Calculations on an As-on-O substitution in baddeleyite-type hafnium oxide (oxygen site having 4 hafnium neighbours, mean distance 2.20 Å, excess of spin-up over spin-down worth 0 μB at charge +3 and 1 μB at charge +2, charge +2 relaxed to a metastable form) with HISS (remark: it has rearranged away from the named sites; one charge is never the lowest (negative U); the host also self-traps holes; such barriers missed their lab check, and real ones can be far lower) yield a classical hole capture barrier at charge +2 from the configuration coordinate diagram of 1.05 eV and a Marcus-theory energy barrier to hole capture, initial charge +2 of 0.86 eV.